compound, system, method, result
solid Zn(C4H11NO)(acac)2 (C4H11NO has SMILES CN(C)CCO), "molecular crystal, space group P-1, 2 formula units per primitive cell", rev-vdW-DF2, mean Zn-O bond length 2.105 Å; mean Zn-N bond length 2.236 Å; shortest intermolecular O-H contact 1.67 Å; shortest intermolecular C-H contact 2.56 Å; shortest intermolecular O-O contact 2.64 Å; shortest intermolecular Zn-O contact 4.04 Å
solid Zn(C9H16NO2)2 (C9H16NO2 has SMILES COCCCN=C(C)C=C(C)[O-]), "molecular crystal, space group P2/c, 2 formula units per primitive cell", rev-vdW-DF2, mean Zn-O bond length 1.975 Å; mean Zn-N bond length 1.996 Å; shortest intermolecular O-H contact 2.43 Å; shortest intermolecular C-H contact 2.70 Å; shortest intermolecular H-H contact 2.30 Å; shortest intermolecular Zn-C contact 4.13 Å
solid Zn(C9H12N2)(acac)2 (C9H12N2 has SMILES c1cc(N2CCCC2)ccn1), "molecular crystal, space group Fdd2, 2 formula units per primitive cell", rev-vdW-DF2, mean Zn-O bond length 2.050 Å; mean Zn-N bond length 2.038 Å; shortest intermolecular C-H contact 2.56 Å; shortest intermolecular O-H contact 2.44 Å; shortest intermolecular N-H contact 2.63 Å; shortest intermolecular Zn-C contact 3.81 Å